Crystal & Symmetry & System & Method & Result & experimental value \\
\hline
hexagonal Cu$_3$Ga & P6$_3$/mmc & - & r2SCAN+rVV10 & ρ 9.02 g/cc; decomposition energy ΔE$_d$ (compound minus competing phases) -4 meV atom⁻¹; cohesive energy per atom 3.97 eV atom⁻¹; density of states at the Fermi level 0.30 per eV per atom & - \\
orthorhombic KReO$_3$ & Cmmm & - & r2SCAN & ρ 7.14 g/cc; decomposition energy ΔE$_d$ (compound minus competing phases) 54 meV atom⁻¹; cohesive energy per atom 5.25 eV atom⁻¹; density of states at the Fermi level 0.19 per eV per atom & - \\
trigonal Ta$_6$MoN$_7$ & P3$_1$ & - & r2SCAN & ρ 14.23 g/cc; decomposition energy ΔE$_d$ (compound minus competing phases) 31 meV atom⁻¹; cohesive energy per atom 7.42 eV atom⁻¹; density of states at the Fermi level 0.12 per eV per atom & - \\
monoclinic Cu$_4$CdZnGe$_2$O$_8$ & P2/c & - & r2SCAN & ρ 6.27 g/cc; decomposition energy ΔE$_d$ (compound minus competing phases) 34 meV atom⁻¹; cohesive energy per atom 4.26 eV atom⁻¹ & - \\
triclinic Pb$_7$SnTe$_8$ & P-1 & - & r2SCAN+rVV10 & ρ 7.94 g/cc; decomposition energy ΔE$_d$ (compound minus competing phases) 2 meV atom⁻¹; cohesive energy per atom 3.29 eV atom⁻¹ & - \\
tetragonal Cs$_2$LiAlAs$_2$ & P-4m2 & - & r2SCAN+rVV10 & ρ 4.49 g/cc; decomposition energy ΔE$_d$ (compound minus competing phases) 66 meV atom⁻¹; cohesive energy per atom 2.91 eV atom⁻¹ & - \\
cubic Nd$_2$Hf$_2$O$_7$ & Fd-3m & - & r2SCAN & ρ 8.30 g/cc; decomposition energy ΔE$_d$ (compound minus competing phases) -67 meV atom⁻¹ & density = 8.38 g/cm³ \\
monoclinic GdAg$_{12}$Cd$_5$InSn$_5$Te$_{12}$Se$_{12}$ & C2 & - & r2SCAN+rVV10 & ρ 6.01 g/cc; decomposition energy ΔE$_d$ (compound minus competing phases) 75 meV atom⁻¹; cohesive energy per atom 3.09 eV atom⁻¹ & - \\
triclinic Mg$_3$Ga$_4$Al$_2$Te$_{12}$ & P1 & - & r2SCAN & ρ 4.39 g/cc; cohesive energy per atom 3.05 eV atom⁻¹ & - \\
tetragonal MgZn$_2$BeO$_4$ & I-42m & - & r2SCAN & ρ 4.57 g/cc; decomposition energy ΔE$_d$ (compound minus competing phases) 76 meV atom⁻¹; cohesive energy per atom 4.69 eV atom⁻¹ & - \\
monoclinic TaMoB$_2$ & C2/m & - & PBEsol & ρ 11.66 g/cc; decomposition energy ΔE$_d$ (compound minus competing phases) 15 meV atom⁻¹; density of states at the Fermi level 0.41 per eV per atom & - \\
triclinic LiMg$_5$Nb$_5$O$_{17}$(SO$_4$) & P1 & no spin & r2SCANh & ρ 3.87 g/cc & - \\